Calculated properties

## HfW2C2 [R-3m]
r2SCAN-L results
density of electronic states g(E) within roughly 0.4 eV on either side of the Fermi level: 0.424 states/eV per atom

## BaCu4P2 [C2/m]
DFT-HSE06 results
density of electronic states g(E) within roughly 0.4 eV on either side of the Fermi level: 0.262 states/eV per atom

## Sc6ZrS8 [Fm-3m], neutral missing S atom (5-fold site), 30-atom host supercell
DFT-r2SCAN results
density of electronic states g(E) within roughly 0.4 eV on either side of the Fermi level: 0.476 states/eV per atom

## TiVSi4 [C2/m], neutral Si vacancy (next to 4 Si, 1 Ti and 3 V), 36-atom cell
DFT-r2SCAN results
density of electronic states g(E) within roughly 0.4 eV on either side of the Fermi level: 0.344 states/eV per atom

## LaAu4ZnAl2 [R-3m], Ga incorporated on the Zn sublattice, 1 out of 4
DFT-PBEsol results
density of electronic states g(E) within roughly 0.4 eV on either side of the Fermi level: 0.400 states/eV per atom

## Hf2Zr2NbS10 [P-3m1], neutral S-on-Zr antisite, 45-atom host supercell
r2SCAN+D3(BJ) results
density of electronic states g(E) within roughly 0.4 eV on either side of the Fermi level: 0.204 states/eV per atom

## Pd2AuSn4 [R-3m], neutral Au-on-Pd antisite, 28-atom cell
DFT-HSE06 results
density of electronic states g(E) within roughly 0.4 eV on either side of the Fermi level: 0.307 states/eV per atom

## Fe2Si3 [P-3m1], Ru substituting for Fe, 1 in 18
optB86b-vdW results
density of electronic states g(E) within roughly 0.4 eV on either side of the Fermi level: 0.611 states/eV per atom